Task: estimate the r²SCAN result for Ptᵢ in orthorhombic N₅Ta₃.
Answer: closest platinum–nitrogen distance, charge state +4 2.10 Å, closest platinum–nitrogen distance, charge state +2 2.12 Å and closest platinum–nitrogen distance, charge state 0 2.10 Å